Computed values

Task: estimate the hybrid DFT (HSE06) result for neutral At on the Ag site in Ca$_2$AgO$_6$At (R3, #146) (relative to the pure elements, supercell of 40 atoms) (remark: doubtful: it includes the strain energy of another functional's geometry).
Answer: defect formation energy -0.83 eV

Task: estimate the hybrid DFT (HSE06) result for neutral Pb on the Cd site (next to 6 Te) in ordered Pb$_3$CdSe$_{0.5}$Te$_{3.5}$ (Pm, #6) (relative to the pure elements, supercell of 32 atoms) (remark: doubtful: it includes the strain energy of another functional's geometry).
Answer: defect formation energy -0.10 eV

Q: What does r²SCAN+D3(BJ)-ATM+SOC give for a neutral P-on-B antisite in InBPAs (Pmm2) (32-atom cell, from the pure elements) (remark: doubtful: it includes the strain energy of another functional's geometry)?
A: The defect formation energy is 0.43 eV.

Q: What does DFT (r2SCAN) give for a neutral vacancy on the vanadium sublattice in ordered Hf$_{0.5}$Zr$_{0.5}$V$_2$ (F$\bar{4}$3m, #216) (relative to the pure elements, supercell of 24 atoms)?
A: The defect formation energy is 1.92 eV.

Task: estimate the DFT (r2SCAN) result for a neutral As vacancy in MgRuAs (Pnma) (24-atom cell, from the pure elements).
Answer: defect formation energy 2.89 eV

Task: estimate the optB88-vdW result for a neutral Si interstitial in TiSi3O8 (C2) (24-atom cell, from the pure elements) (remark: doubtful: it includes the strain energy of another functional's geometry).
Answer: defect formation energy 2.60 eV

Task: estimate the DFT (r2SCAN) result for neutral Se on the S site in HgZn$_2$SSe$_2$ (I$\bar{4}$m2, #119) (relative to the pure elements, supercell of 30 atoms).
Answer: defect formation energy 0.17 eV

Q: What does WC give for a neutral vacancy on the P sublattice (next to 2 Al and 2 Ga) in Ga$_4$Al$_2$N$_3$P$_3$ (P2, #3) (relative to the pure elements, supercell of 24 atoms) (remark: doubtful: it includes the strain energy of another functional's geometry)?
A: The defect formation energy is 1.32 eV.